formula & symmetry & case & method & result \\
\hline
breyite (CaSiO3) & - & - & r²SCAN & shear modulus 43 GPa; Young's modulus 110 GPa \\
Ba2SiTe4 & P21/m & - & HSE & least vertical distance from the electrons' band to the next, near its edge, in HSE06, up to 5 eV 0.31 eV \\
monoclinic Cu2ZrSe3 & #12 & - & strained cells' levels (r²SCAN, without spin-orbit coupling) & electrons' deformation potential 1.4 eV \\
La3IrSn & Pnma & (111) surface & r²SCAN & surface energy 0.84 J/m2 \\
BaHgS2 & Pmc21 & - & MPB, on r²SCAN+rVV10 with the gap of HSE06 & shortest wavelength at which a waveguide's dispersion is anomalous 909 nm \\
rhombohedral Rb12Au6O(21-31) surface & #148 & - & r²SCAN+rVV10 & surface energy 0.20 J/m2 \\
orthorhombic SrV2O5 & #59 & gap: G0W0, wavelength: 193, period: 100, width: 30, height: 150 & Meep, on r²SCAN+U with the gap of VASP's G0W0@r²SCAN & wire-grid extinction ratio at 193 nm 31.2 dB; wire-grid transmittance at 193 nm 24 % \\
tetragonal B2AsP & #115 & - & r²SCAN, Reuss's bound at 300 K & Reuss bulk modulus at 300 K by r2SCAN 150.3 GPa \\